DFT results

Within LDA, monoclinic ZrO2 [P21/c] (remark: doubtful: it includes the strain energy of another functional's geometry) is found to have a formation energy of -3.8 eV/atom. Experiment gives it a formation enthalpy of -261.5 kcal/mol, or -3.78 eV/atom (monoclinic, 298 K).
vacancy-ordered double perovskite Br6PtRb2 (on the lattice of Rb2SeBr6) was studied in MACE-MPA-0 (machine-learned potential), where its B_0 equals 12 GPa.
Within HSE06@PBE, AlO4Ta [C2/c] (at 3 GPa) is found to have a calculated min. direct gap of 5.390 eV.
Within PBE, Cl5Cr2 [C2/c] is found to have a net magnetization of 1.0 Bohr magnetons per atom.
Within optB86b-vdW, O9Pb3TiZr2 [Pm] is found to have a reciprocal of the direction-averaged inverse hole effective mass of 0.573 mₑ.
Within PBE, O5TiW [Pm] is found to have a volume of 13 Å^3/atom.
BaO3Ti [Pm-3m] (on the lattice of PbTiO3) was studied in PBEsol, where its electron band mass equals 0.54 mₑ. In the lab, unstrained BaO3Ti (P4mm) shows an electron mass of 6.5 m_e.
Within MACE-MPA-0 (machine-learned potential), GeSi2 [P-3m1] (+2.4% biaxial strain in the (0001) plane) is found to have a volume of 22 Å^3/atom.